DFT results

Formula	Symmetry	System	Theory	Result
AuAgIn$_2$ intermetallic	P3m1, no. 156	under 3 GPa	r2SCAN	change in cell volume -5.937 %
SnFe$_3$ intermetallic	Pm-3m, no. 221	-	LDA	bulk modulus K 193 GPa
Hg2ZnTe3	Immm	on the lattice of Cd2ZnTe3	PBEsol	density of states within about 0.2 eV of the Fermi energy 0.526 states/eV per atom
HfIr7	Fm-3m	-	GFN1-xTB (tight binding)	bulk modulus K 162 GPa